First-principles data

Within PBEsol, ordered Zr2N2Te0.25Se0.75 in Imm2, No. 44 is found to have a formation energy of -1.7 eV per atom.
Within HSE06, Ru4NiAl2Ge3 in Cm, No. 8 is found to have a formation energy of -0.6 eV per atom.